First-principles data

Task: estimate the LDA result for a 5-layer stack of BN in Ab Bc Ab Ba Ac stacking (sites lettered from the bottom, anions in capitals) (remark: not checked against measurements; the LDA lacks long-range dispersion).
Answer: E_b per interface 10.25 meV/Å²

Q: What does harmonic transition-state theory on r2SCAN+rVV10//rev-vdW-DF2 give for the reaction Si(CH3)3(N(C(CH3)(NCH(CH3)2))(CH(CH3)2))* → iPr-amd* + Si(CH3)3* on Co(0001) (iPr-amd: N,N'-diisopropylacetamidinate) (remark: the same calculation in rev-vdW-DF2 missed its lab check on barriers)?
A: The log10 of the forward rate constant in s⁻¹ at 200 °C is -4.4, the log10 of the forward rate constant in s⁻¹ at 300 °C is -1.8, the log10 of the forward rate constant in s⁻¹ at 400 °C is 0.1, the log10 k_b (s⁻¹ per site, unit coverages) at 300 °C is -13.5 and the log10 of the reactive uptake coefficient per gas-surface collision at T = 300 °C is -9.9.

Task: estimate the r²SCAN result for aluminum nitride [P63mc, hexagonal] (wurtzite, uniaxial compression along [0001], all other stress components relaxed).
Answer: strain energy at 9% compressive strain 71.8 meV atom⁻¹, strain energy at 9.5% compressive strain 77.9 meV atom⁻¹ and strain energy at 10% compressive strain 83.9 meV atom⁻¹

Q: What does ωB97X-D3(BJ) give for gaseous GeCl2I2⁻ (doublet, anion of: dichlorodiiodogermane)?
A: The central atom–ligand distance d(Ge–Cl) is 2.216 Å, the central atom–ligand distance d(Ge–I) is 2.708 Å, the bond angle ∠(Cl–Ge–Cl) is 101 degrees, the bond angle ∠(Cl–Ge–I) is 102 degrees and the bond angle ∠(I–Ge–I) is 141 degrees.

Task: estimate the CCSD(T)//ωB97X-D3(BJ) result for the gas-phase dissociative ionization e⁻ + GaF2Cl → GaFCl⁺ + F + 2 e⁻ (remark: not checked against measurements).
Answer: reaction threshold energy from thermochemistry at 0 K 13.89 eV

Task: estimate the r²SCAN result for an In atom (bonded to 5 O at 2.04 to 2.30 Å) in amorphous InGaZnO4 of low density (5.53 g/cm³) (defect-free, quenched sample 7) (remark: such values missed their lab check, which had only other elements; a learned potential made the glass).
Answer: C_Q (e²qQ/h) of ¹¹⁵In -337 MHz and quadrupolar asymmetry 0.74

Q: What does HSE06 (partly with r2SCAN force constants) + T-matrix and Boltzmann transport give for iron replacing silicon (FeSi) in 3C-silicon carbide (1 × 10^20 defects per cm^3, each with charge -1 and 5 unpaired electrons, no phonon scattering by free carriers) (remark: the same calculation in r2SCAN missed its lab check on dopants that give free carriers; the defect's scattering is probably a little low; leaves out scattering by the defect's spin or reorientation)?
A: The average phonon-defect scattering rate at 2 THz is 0.16 ns⁻¹, the average phonon-defect scattering rate at 3 THz is 1.0 ns⁻¹, the average phonon-defect scattering rate at 4 THz is 5.5 ns⁻¹, the average phonon-defect scattering rate at 6 THz is 200 ns⁻¹, the average phonon-defect scattering rate at 8 THz is 110 ns⁻¹ and the average phonon-defect scattering rate at 12 THz is 72 ns⁻¹.

Q: What does r²SCAN give for the Σ13 (320) twin boundary in B20 CoSi (remark: not checked against measurements; r2SCAN probably overstates its magnetism)?
A: The work of separation W_sep to relaxed, clean crystal surfaces is 2.75 J/m^2.